First-principles data

When Ga<sub>4</sub>GeSb<sub>2</sub>Se (space group I-42m) is calculated with strained cells' stresses (r2SCAN+rVV10), the longitudinal modulus, as AMSET was given it is 107 GPa.

We ran r2SCAN on the (001) Sc<sub>3</sub>As<sub>2</sub> surface (space group Pnma) and found that its work function is 3.68 eV.

We ran r2SCANh on ordered Sr<sub>0.75</sub>Ca<sub>0.25</sub>O (space group Pm-3m) and found that its calculated least direct gap is 4.66 eV, its calculated band gap with spin-orbit coupling is 4.63 eV, its density is 4.66 g/cm³ and its energy above competing phases is 37 meV/atom.

When ordered BeSn<sub>0.5</sub>Si<sub>0.5</sub>Sb<sub>2</sub> (space group I-4) is calculated with Boltzmann equation in r2SCAN, the share of the lattice thermal conductivity that is tunnelling between modes at 300 K by the Boltzmann equation in r2SCAN is 0.13 %, the ratio of the best direction's lattice thermal conductivity to the worst's at 300 K by the Boltzmann equation in r2SCAN is 1.18, the lattice thermal conductivity in its worst direction at 300 K by the Boltzmann equation in r2SCAN is 22.92 W/(m K), the mean width of the phonons, as a share of their frequency, at 300 K by the Boltzmann equation in r2SCAN is 0.38 % and the mean lattice thermal conductivity at 300 K by the Boltzmann equation in r2SCAN is 25.65 W/(m K).

We ran r2SCAN on ZnAgCa (space group Pnma) and found that its bulk modulus is 53 GPa.

We ran r2SCAN+rVV10 on InSe<sub>3</sub> (space group P1) and found that its volume is 28.9 Å³/atom.

When cesium ruthenate (space group Pnma) (gap: HSE06, wavelength: 589, thickness: 200) is calculated with r2SCAN with independent particles and HSE06's gap, where absorption reaches 1 per μm, the photon energy at which absorption reaches 1 per μm is 2.72 eV.

We ran r2SCAN on gamma-calcium orthogermanate and found that its bulk modulus is 92 GPa.

We ran r2SCAN on Nb<sub>25</sub>Ca<sub>4</sub>O<sub>40</sub> (space group P2/m) and found that its width of the clear window above the lowest plasmon is 0.00 eV, its width of the hyperbolic range of photon energy is 0.00 eV, its chroma C* is 4, its lightness L* is 68, its redness a* is -2 and its yellowness b* is 4.

We ran r2SCAN+U on RbCrUO6 (space group P21/c) and found that its magnetic moment is 0.00 μB/atom.

We ran r2SCAN with the gap of HSE06, with independent particles on dolomite-type BaTi(BO3)2 (space group R-3) and found that its film's extinction coefficient k at 633 nm is 0.00 and its film's refractive index n at 633 nm is 1.91.

When cobalt antimony sulfide (space group P2<sub>1</sub>3) is calculated with r2SCAN+rVV10, the magnetic moment is 0.00 μB/atom.